Computed values

At the ωB97M-V/SMD//B3LYP-D4 level, the aqueous cleavage of the Si-O bond of Si(OH)3-OC2H5 (a cluster model of deposited SiO2) by acid hydrolysis with H3O⁺ (3 further explicit waters, etchant at 1 mol/L, associative path) (remark: this method missed its lab check; probably too high, as the hydronium must stay beside the bond) shows an electronic energy of the reactant complex relative to the separated reactants of -45.7 kJ/mol, an electronic energy of the first transition state relative to the separated reactants (Si-O forms and H transfer) of -0.4 kJ/mol, an electronic energy of the intermediate relative to the separated reactants (adduct) of -15.2 kJ/mol, an electronic energy of the second transition state relative to the separated reactants (Si-O breaks and H transfer) of -4.7 kJ/mol and an electronic energy of the product complex relative to the separated reactants of -48.3 kJ/mol. According to ωB97M-V/SMD//B3LYP-D4, F⁻-induced Si–O bond scission in Si(OSiH3)(CH3)2–OSiH3 (low-k SiCOH cluster model) in aqueous solution (3 further explicit waters, etchant at 1 mol/L, direct path with no adduct) (remark: this method missed its lab check) has an electronic energy of the reactant complex relative to the separated reactants of -31.1 kJ/mol, an electronic energy of the transition state relative to the separated reactants (Si-F forms and Si-O breaks) of 50.0 kJ/mol and an electronic energy of the product complex relative to the separated reactants of -5.3 kJ/mol. At the ωB97M-V/SMD//B3LYP-D4 level, the breaking of the Ge-Si bond in a cluster model of SiGe, Ge(SiH3)(OH)2-SiH3, on reaction with F⁻ in the aqueous phase (4 further explicit waters, etchant at 1 mol/L, associative path) (remark: this method missed its lab check) shows an electronic energy of the reactant complex relative to the separated reactants of -49.6 kJ/mol, an electronic energy of the first transition state relative to the separated reactants (Ge-F forms) of -32.4 kJ/mol, an electronic energy of the first intermediate relative to the separated reactants (adduct) of -41.8 kJ/mol, an electronic energy of the second transition state relative to the separated reactants (Ge-Si breaks) of 52.3 kJ/mol, an electronic energy of the second intermediate relative to the separated reactants (with the bond broken and a new group on the center) of 51.8 kJ/mol and an electronic energy of the third transition state relative to the separated reactants (2 H transfers) of 83.7 kJ/mol. According to ωB97M-V/SMD//B3LYP-D4, Si–O bond cleavage in Si(OSiH3)3-OH (SiO2 cluster model) by two HF molecules in aqueous solution (3 further explicit waters, etchant at 1 mol/L, its parts already together, associative path) (remark: this method missed its lab check) has an electronic energy of the reactant complex relative to the separated reactants of -33.6 kJ/mol, an electronic energy of the first transition state relative to the separated reactants (Si-F forms) of -15.4 kJ/mol, an electronic energy of the first intermediate relative to the separated reactants (adduct) of -28.3 kJ/mol, an electronic energy of the second transition state relative to the separated reactants (2 H transfers) of -15.6 kJ/mol, an electronic energy of the second intermediate relative to the separated reactants (adduct) of -48.4 kJ/mol and an electronic energy of the third transition state relative to the separated reactants (Si-O breaks) of -36.9 kJ/mol.